Simulation summary

Task: estimate the DFT (PBEsol) result for InB2N2Sb (space group Cm) (at 3 GPa).
Answer: first-shell Sb bond distance (max.) 2.274 Å and volume change -9.322 %

Task: estimate the DFT (PBEsol) result for Au<sub>3</sub>In<sub>5</sub>Sn<sub>3</sub>Sb (space group Amm2, no. 38).
Answer: first-shell Sb bond distance (max.) 3.141 Å

Q: What does DFT (PBEsol) give for Ni2InSb (space group P21) (at 3 GPa)?
A: The first-shell Sb bond distance (max.) is 2.760 Å and the volume change is -3.430 %.

Q: What does DFT (PBE) give for LiSbO<sub>2</sub> (space group Pmma, no. 51) (under biaxial strain of +2% in the (001) plane)?
A: The first-shell Sb bond distance (max.) is 2.250 Å and the out-of-plane strain ε<sub>⊥</sub> for the (001) orientation is -1.602 %.